Simulation summary

compound & method & remark & surface reaction energy ΔE, each adsorbate in its own cell [eV] \\
\hline
scission of surface-bound Al(CH$_{3}$)F$_{2}$ into surface-bound AlF$_{2}$ and CH$_{3}$ on Mo(111) & r2SCAN+rVV10//rev-vdW-DF2 & this method puts whole depositions too far uphill & 0.22 \\
the reaction CH3O* → CH3* + O* on Ru(0001) & rev-vdW-DF2 & not checked against measurements & -1.00 \\